Calculations on an ordered monolayer of the amine C12H27N (R-NH2 → RNH2*, R = dodecyl) on clean Ir(111) single-crystal surface (grafting density 3.93 molecules/nm², 1 per simulation cell) with BEEF-vdW on rev-vdW-DF2 geometries (remark: not checked against measurements) yield a WF of the uncoated surface of 5.72 eV.
Calculations on an ordered monolayer of the carboxylic acid C13H23F3O2 (R-COOH → RCOO* + ½ H2, R = 12,12,12-trifluorododecyl) on bare Cu(100) (3.16 molecules per nm², 1 per cell) with optB88-vdW on rev-vdW-DF2 geometries (remark: not checked against measurements; noisy by about 0.05 eV) yield a WF of the uncoated surface of 4.85 eV.
Calculations on an ordered monolayer of the amine C12H27N (R-NH2 → RNH2*, R = dodecyl) on bare Al(111) (3.63 molecules per nm², 1 per cell) with optB88-vdW on rev-vdW-DF2 geometries (remark: not checked against measurements; noisy by about 0.05 eV) yield a WF of the uncoated surface of 4.23 eV.